wurtzite AlN (P63mc), Ga on Al's site next to Ge on Al's site, charge 0, spin 1/2, about Cs symmetry, nucleus: N with 3 Al at 1.86 to 1.90 Å and 1 Ge at 1.97 Å, 1.97 Å from the atom with the most spin, mean of 2 alike
functional: DD-PBE0 on HSE06 geometries
remark: this charge is never the stable one
isotropic hyperfine parameter A_iso of ¹⁴N: 79.2 MHz
dipolar hyperfine coupling T of ¹⁴N (A∥ = A_iso + 2T): 6.32 MHz
e²Qq/h (¹⁴N): 1.44 MHz
∫(ρ↑ − ρ↓) dV over the atom's Voronoi cell: 0.146 electrons